compound	symmetry	case	method	remark	electron effective mass [m_e]
La2Cl3Br3	Pm	[010], [001] shear strain component = +3.6%	DFT (PBEsol)	doubtful	4.00
InGa4BN6	P3m1	-	DFT (PBEsol)	-	0.19